crystal & space group & functional & result \\
\hline
Sc₆BCSn₂ & Fm3̄m & PET-OMAD-S (machine-learned potential) & K_0 94 GPa \\
Mg₃RhCu₂ & P4/mmm & HSE06 & formation energy per atom -0.31 eV/atom \\